We ran DFT (r2SCAN) on Cu₉In₂Sr (P4/mbm) and found that its ΔHf is -0.09 eV atom⁻¹.

We ran DFT (r2SCAN) on Mn3AlC (Pm-3m) and found that its G is 78 GPa and its elastic modulus is 192 GPa.

When a Cu₆O₈Pd(010) slab (Immm) is calculated with DFT (r2SCAN), the workfunction is 5.68 eV.

We ran DFT (r2SCAN) on KSc₁₁Se₁₆ (R3̄m) and found that its bulk modulus K is 25 GPa.

We ran hybrid DFT (HSE06) on cubic Cl₃CsHg (Pm3̄m) and found that its computed minimum direct band gap is 2.01 eV.

We ran DFT (r2SCAN) on GaSe₄ThTl (P4/nbm) and found that its ΔHf is -1.17 eV atom⁻¹.

When CuAlTe2 (P-4m2) is calculated with DFT (r2SCAN), the ΔHf is -0.42 eV atom⁻¹.

When SrY2Sc7As2S8 (C2/m) is calculated with DFT (r2SCAN), the bulk modulus K is 92 GPa.

We ran DFT (r2SCAN) on AlAu₂GaO₄ (P3̄m1) and found that its ΔHf is -1.70 eV atom⁻¹.

We ran DFT (r2SCAN) on CuGaTe₄Zn₂ (Pc) and found that its ΔHf is -0.44 eV atom⁻¹.

When O₄RuSr (I4₁/a) is calculated with DFT (r2SCAN), the largest atom-resolved magnetic moment is 0.80 μB, the saturation magnetic polarisation Js is 0.00 T and the energy of the lowest non-ferromagnetic order relative to the ferromagnetic state is -9 meV per magnetic atom.

When defect pyrochlore thallium niobate is calculated with DFT (PBEsol), the G is 78 GPa and the elastic modulus is 196 GPa.